{"compound": "double perovskite Ba2MnWO6", "method": "r2SCANh", "magnetization M [μ_B/atom]": 0.0}
{"compound": "AgGa7Si8O28", "space_group": "P1, #1", "method": "r2SCAN", "magnetization M [μ_B/atom]": 0.0}
{"compound": "YIn3Se6", "space_group": "R3, #146", "method": "r2SCAN", "magnetization M [μ_B/atom]": 0.0}
{"compound": "ErNiIn", "space_group": "P-62m", "method": "r2SCAN+rVV10", "remark": "4f moments left out", "magnetization M [μ_B/atom]": 0.0}
{"compound": "RuCd3Zn4Sn8Sb16", "space_group": "I-4", "method": "r2SCAN+rVV10", "magnetization M [μ_B/atom]": 0.0}
{"compound": "Ni3O2(BO3)", "space_group": "Pbam", "method": "HSE06", "remark": "the magnetic order is undecided", "magnetization M [μ_B/atom]": 0.3}
{"compound": "Ga2Hf5N3", "space_group": "R-3m, #166", "method": "PBEsol", "magnetization M [μ_B/atom]": 0.0}
{"compound": "In32P31O", "space_group": "P-43m, #215", "method": "r2SCAN+rVV10", "magnetization M [μ_B/atom]": 0.0}
{"compound": "Gd7BiNi8O16", "space_group": "C2/m", "method": "HSE06", "remark": "the magnetic order is undecided", "magnetization M [μ_B/atom]": 0.2}
{"compound": "Ta3Os2", "space_group": "Cmm2, #35", "method": "r2SCAN", "magnetization M [μ_B/atom]": 0.0}
{"compound": "Lu8Bi7SbO32", "space_group": "C2", "method": "r2SCANh", "magnetization M [μ_B/atom]": 0.0}
{"compound": "La3Cu2Si3", "space_group": "Cmcm, #63", "method": "r2SCAN", "magnetization M [μ_B/atom]": 0.0}
{"compound": "Re4As6Se3", "space_group": "R3m", "method": "r2SCAN+rVV10", "magnetization M [μ_B/atom]": 0.0}
{"compound": "KCa7(O2)8", "space_group": "P1", "method": "r2SCAN0", "remark": "the magnetic order is undecided", "magnetization M [μ_B/atom]": 0.0}
{"compound": "AgIn2AsS2", "space_group": "I-4m2, #119", "method": "r2SCAN+rVV10", "magnetization M [μ_B/atom]": 0.0}
{"compound": "Ti2NbSi", "space_group": "P42/n", "method": "r2SCAN", "magnetization M [μ_B/atom]": 0.0}
{"compound": "Ta16C8SbAs7", "space_group": "P-6m2, #187", "method": "PBEsol", "magnetization M [μ_B/atom]": 0.0}
{"compound": "Mn2HfSe6", "space_group": "P-3m1", "method": "r2SCAN+U", "remark": "the magnetic order is undecided", "magnetization M [μ_B/atom]": 0.7}
{"compound": "CsZr2(AsO4)3", "space_group": "R-3c, #167", "method": "r2SCAN", "magnetization M [μ_B/atom]": 0.0}
{"compound": "CdC2Se2O6F6", "space_group": "R-3, #148", "method": "HSE06+D3", "magnetization M [μ_B/atom]": 0.0}
{"compound": "MgV2O6", "space_group": "C2/m, #12", "method": "HSEsol", "magnetization M [μ_B/atom]": 0.0}
{"compound": "Ca3Cr2Ti3O12", "space_group": "Ia-3d", "method": "r2SCAN+U", "remark": "the magnetic order is undecided", "magnetization M [μ_B/atom]": 0.1}
{"compound": "DyS2", "space_group": "P4/nmm, #129", "method": "r2SCAN", "remark": "4f moments left out", "magnetization M [μ_B/atom]": 0.0}
{"compound": "YBi3S6", "space_group": "P2_1/m, #11", "method": "r2SCAN+rVV10", "magnetization M [μ_B/atom]": 0.0}